First-principles data

Within r2SCAN, Ga3SiCN3 (Pm) is found to have a largest linear electro-optic coefficient of 0.56 pm/V, a max. electro-optic FOM (n³r) of 7.36 pm/V and a max. EO figure of merit n³r/εr (εr parallel to the field) of 0.75 pm/V.
Within r2SCAN, SrBiO2(NO3) (Cm) is found to have a largest linear electro-optic coefficient of 2.05 pm/V, a max. electro-optic FOM (n³r) of 12.9 pm/V and a max. EO figure of merit n³r/εr (εr parallel to the field) of 1.30 pm/V.
Mg₄B₆O₁₂S (I-43m) was studied in r2SCAN, where its largest linear electro-optic coefficient equals 0.04 pm/V, its max. electro-optic FOM (n³r) equals 0.18 pm/V, its max. EO figure of merit n³r/εr (εr parallel to the field) equals 0.02 pm/V and its refractive index (RI) equals 1.686.
K₂AgSb (Cmcm) was studied in r2SCAN+rVV10, where its largest linear electro-optic coefficient equals 0.00 pm/V, its max. electro-optic FOM (n³r) equals 0.00 pm/V and its max. EO figure of merit n³r/εr (εr parallel to the field) equals 0.00 pm/V.
Within r2SCAN, AuGeP (C2) is found to have a largest linear electro-optic coefficient of 2.82 pm/V, a max. electro-optic FOM (n³r) of 254 pm/V and a max. EO figure of merit n³r/εr (εr parallel to the field) of 12.9 pm/V.
Within r2SCAN and r2SCAN+rVV10, Tl₂ZnI₄ (P2₁) is found to have a largest linear electro-optic coefficient of 8.21 pm/V, a max. electro-optic FOM (n³r) of 87.4 pm/V and a max. EO figure of merit n³r/εr (εr parallel to the field) of 6.80 pm/V.
Ca₄Mg₃H₁₄ (P-62m) was studied in r2SCAN, where its largest linear electro-optic coefficient equals 0.58 pm/V, its max. electro-optic FOM (n³r) equals 4.81 pm/V and its max. EO figure of merit n³r/εr (εr parallel to the field) equals 0.34 pm/V.
half-Heusler TaIrGe was studied in r2SCAN, where its largest linear electro-optic coefficient equals 1.29 pm/V, its max. electro-optic FOM (n³r) equals 86.0 pm/V, its max. EO figure of merit n³r/εr (εr parallel to the field) equals 3.58 pm/V and its refractive index (RI) equals 4.056.
Within r2SCAN, SiC (P3m1) is found to have a largest linear electro-optic coefficient of 0.43 pm/V, a max. electro-optic FOM (n³r) of 7.19 pm/V and a max. EO figure of merit n³r/εr (εr parallel to the field) of 0.73 pm/V.
Within r2SCAN and r2SCAN+rVV10, chalcopyrite CdSnP₂ (I-42d) is found to have a largest linear electro-optic coefficient of 4.64 pm/V, a max. electro-optic FOM (n³r) of 160 pm/V and a max. EO figure of merit n³r/εr (εr parallel to the field) of 12.1 pm/V.
PNF₂ (Cmc2₁) was studied in r2SCAN and r2SCAN+rVV10, where its largest linear electro-optic coefficient equals 1.75 pm/V, its max. electro-optic FOM (n³r) equals 7.12 pm/V and its max. EO figure of merit n³r/εr (εr parallel to the field) equals 1.45 pm/V.
half-Heusler ScNiSb was studied in r2SCAN, where its largest linear electro-optic coefficient equals 1.55 pm/V, its max. electro-optic FOM (n³r) equals 105 pm/V, its max. EO figure of merit n³r/εr (εr parallel to the field) equals 5.09 pm/V and its refractive index (RI) equals 4.076.
Within r2SCAN, K₂CdSn (Cmcm) is found to have a largest linear electro-optic coefficient of 0.00 pm/V, a max. electro-optic FOM (n³r) of 0.00 pm/V and a max. EO figure of merit n³r/εr (εr parallel to the field) of 0.00 pm/V.
Within r2SCAN, SrB5O7F3 (Cmc21) is found to have a largest linear electro-optic coefficient of 1.31 pm/V, a max. electro-optic FOM (n³r) of 4.91 pm/V and a max. EO figure of merit n³r/εr (εr parallel to the field) of 0.95 pm/V.
SbSeS₅ (P1) was studied in r2SCAN and r2SCAN+rVV10, where its largest linear electro-optic coefficient equals 15.7 pm/V, its max. electro-optic FOM (n³r) equals 228 pm/V and its max. EO figure of merit n³r/εr (εr parallel to the field) equals 26.9 pm/V.
SrMgSi₂P₄ (I-4) was studied in r2SCAN, where its largest linear electro-optic coefficient equals 1.27 pm/V, its max. electro-optic FOM (n³r) equals 34.3 pm/V and its max. EO figure of merit n³r/εr (εr parallel to the field) equals 2.29 pm/V.